{"formula": "CoNiAl₂", "case": "film, in (110) orientation,, thickness ≈ 10 Å", "xc": "PBEsol", "net magnetization [Bohr magnetons per atom]": 0.04}
{"formula": "VO₂(R)", "case": "(100) facet, d_slab = 4.6 Å", "xc": "LDA", "net magnetization [Bohr magnetons per atom]": 0.33}
{"formula": "FeMo₂", "sg": "P3̄m1", "xc": "PBE", "net magnetization [Bohr magnetons per atom]": 0.81}
{"formula": "Ti₂Nb₂CoRu₃", "sg": "Fmmm", "xc": "WC", "net magnetization [Bohr magnetons per atom]": 0.24}